Calculated properties

crystal  space group  case  method  remark  result  measured
AgCuAl  Imm2  (100) surface, 7.6 Å film  r2SCAN  -  surface energy per unit area 1.4 J/m^2  -
ordered In0.5Al0.5P0.5Sb0.5 (11-20)  R3m  film thickness 10.5 Å  RPBE  -  ionization potential (IP) 4.4 eV  -
H1 I1 Na1 Rb1 (110)  P4mm  film thickness 12.3 Å  PBE+D3(BJ)  doubtful: it includes the strain energy of another functional's geometry  surface energy per unit area 0.2 J/m^2  -
zinc-blende GaSb (110)  F-43m  film thickness 13.0 Å  LDA  -  ionization potential (IP) 4.6 eV  ionisation energy = 4.76 eV (single crystal, (110) face, photoelectric threshold)